Computed values

r²SCAN predicts that NiAl (nickel monoaluminide) in Pm-3m, No. 221 (equitriaxial tensile stress state) (remark: not checked against measurements; in r2SCAN an instability sets in before the peak) has an ideal hydrostatic tensile strength (first maximum of the true stress) of 29.4 GPa, an average engineering linear strain at the stress maximum of 16 % and an ideal-strength-to-triaxial-modulus ratio σid/(3B) of 0.055.
r²SCAN predicts that Ru (elemental ruthenium) in P6₃/mmc, No. 194 (equitriaxial tensile stress state) (remark: not checked against measurements; in r2SCAN an instability sets in before the peak) has an ideal hydrostatic tensile strength (first maximum of the true stress) of 49.4 GPa, an average engineering linear strain at the stress maximum of 14 % and an ideal-strength-to-triaxial-modulus ratio σid/(3B) of 0.049.